Calculated properties

Q: What does DFT (r2SCAN) give for Cs$_{2}$IrO$_{2}$F$_{4}$ (C2/m)?
A: The magnitude of the Ir quadrupole coupling constant is 1011 MHz and the position of the highest-frequency peak in the iridium NQR spectrum is 574 MHz.

Q: What does DFT (r2SCAN) give for Na2AuP (Cmcm)?
A: The magnitude of the Au quadrupole coupling constant is 709 MHz and the position of the highest-frequency peak in the gold NQR spectrum is 363 MHz.